Simulation summary

Crystal	Symmetry	Case	Method	Remark	Result
cubic InP	No. 216	Te_P at the P core of the 90° Shockley partial dislocation, Burgers vector 1/6⟨112⟩, line along ⟨110⟩, glide plane (111), core structure: glide set, with the double-period reconstruction, one defect per 16.7 Å of line	HSE06 on r²SCAN geometries	not checked against measurements	thermodynamically stable defect charge state at the core, midgap Fermi level 1 e; most stable charge state in the bulk with the Fermi level at mid-gap 1 e
single interstitial Ni atom in a-GeO2	-	EF = E_CBM − Eg/2	HSE06 on r²SCAN geometries	not checked against measurements; a learned potential made the glass	ground-state charge state 2 e
an extra Ir atom in amorphous Sc2O3	-	Fermi level at mid-gap	DFT-r2SCAN	not checked against measurements; a learned potential made the glass	ground-state charge state 1 e
single interstitial Rh atom in a-As2Se3	-	EF = E_CBM − Eg/2	DFT-r2SCAN	this method missed its lab check; a learned potential made the glass; no lower charge was tried; the guest binds to a flaw of the glass in some cells	ground-state charge state -1 e
cubic GaAs	No. 216	Cd_Ga at the Ga core of the 90° Shockley partial dislocation, Burgers vector 1/6⟨112⟩, line along ⟨110⟩, glide plane (111), core structure: glide set, with the double-period reconstruction, one defect per 16.0 Å of line	HSE06 on r²SCAN geometries	not checked against measurements	thermodynamically stable defect charge state at the core, midgap Fermi level 1 e; most stable charge state in the bulk with the Fermi level at mid-gap -1 e
interstitial metal impurity, Zn, in hydrogenated amorphous Si with 10 at.% H	-	EF = E_CBM − Eg/2	HSE06 on r²SCAN geometries	not checked against measurements; a learned potential made the glass; no lower charge was tried	ground-state charge state 0.00 e
single interstitial Mn atom in a-InGaZnO4	-	EF = E_CBM − Eg/2	r²SCAN+rVV10 on r²SCAN geometries	not checked against measurements; a learned potential made the glass	ground-state charge state 3 e
single interstitial Co atom in a-MgAl2O4	-	EF = E_CBM − Eg/2	PBEsol on r²SCAN geometries	not checked against measurements; a learned potential made the glass	ground-state charge state 1 e